{"compound": "CH3C(O)CHCHCHC* on Rh(211)", "method": "rev-vdW-DF2", "shortest C-Rh distance (adsorbate C, surface Rh) [Å]": 2.00, "shortest O-Rh distance (adsorbate O, surface Rh) [Å]": 2.04, "length of the longest C-C bond within the adsorbed species [Å]": 1.51, "d(C–O) in the adsorbate [Å]": 1.33}